DFT results

Compound & Space group & Case & Functional & Remark & Surface energy [J/m2] \\
\hline
YScAlN$_3$ (yttrium scandium aluminum nitride) & #156 & (11-20) slab, 9.6 Å film & PBE & - & 1.77 \\
Al$_2$PAs(11-20) slab & #156 & 9.9 Å film & PET-MAD-S 1.6 (machine-learned potential) & - & 0.82 \\
Ta2NbC3 & P-62m & (10-11) surface, 10.0 Å film & PW91 & doubtful: it includes the strain energy of another functional's geometry & 2.06 \\
WMoGe2Si2 & C2/m & (100) surface, 12.1 Å film & PBE & - & 1.85 \\